GGA-PBE run on copper hydride (P63mc), (10-10) in-plane biaxial strain of +2%, no out-of-plane cell relaxation finished: frequency of the lowest Γ-point optical mode (negative values denote imaginary frequencies) = 87.67 cm-1